Computed values

chalcopyrite cadmium germanium arsenide in I-42d, #122 / LDA+SOC / computed gap between filled and empty levels 0.044 eV
calcium molybdenum oxide CaMo<sub>2</sub>O<sub>4</sub> in Cmcm, #63 / HSE12 / density of states within about 0.4 eV of the Fermi level 0.146 states/eV per atom
PtPd2Ag3 in P-3m1, neutral Ag-on-Pt antisite, 36-atom cell / WC / density of states within about 0.4 eV of the Fermi level 0.627 states/eV per atom
W-Ru-Cu-Ni compound W<sub>2</sub>Ru<sub>2</sub>Cu<sub>3</sub>Ni in Fmmm, #69 / HSE06 / transverse speed of sound in a polycrystal 2.185 km/s / elastic Debye temperature 312.4 K